compound & symmetry & case & functional & remark & cell spin magnetic moment [μB] & highest spin magnetic moment among all atomic sites [μB] \\
\hline
scheelite-type MoBaO$_4$ & - & tin-on-molybdenum substitution, 1/8 substitution & DD-r2SCANH & - & 2 & 0.475 \\
InGa2Al4N7 & R3m & neutral Al vacancy (site 3 of 4), 42-atom cell & mBEEF & doubtful: the moment doesn't fit the electron count, so bands are partly filled on this k-mesh & 2.818 & 0.505 \\